{"formula": "V2TiWS8", "sg": "Pmm2, No. 25", "xc": "DFT-LDA", "net spin moment [μB per atom]": 0.1}
{"formula": "Li2CdSiSe4", "sg": "I-4, No. 82", "case": "uniaxially strained by -2.4% along [100]", "xc": "vdW-DF-cx", "energy relative to the unstrained structure [meV per atom]": 1.013, "uniaxial stress σ (positive in tension) [GPa]": -0.558}
{"formula": "WMoPd4", "sg": "P4/mmm, No. 123", "xc": "r2SCAN meta-GGA", "E_form [eV atom⁻¹]": -0.1}
{"formula": "Rb2NaP", "sg": "P6_3/mmc, No. 194", "xc": "ωB97X", "computed bandgap energy [eV]": 4.6}